DFT results

rearranged bare β-Ga2O3(010) after HF adsorption to a coverage of 15.3 nm⁻² (surface area of 1.37 nm² per cell) was studied in r2SCAN+rVV10 (remark: a rebuilt layer, which a real surface needn't reach; from a provisional projection), where its average O-Ga back-bond ICOHP before surface modification (bonds that stay intact, surface O that receives 1 added H) equals -5.41 eV and its mean ICOHP of remaining oxygen–gallium back bonds after the modification at surface O attached to 1 added H equals -5.31 eV.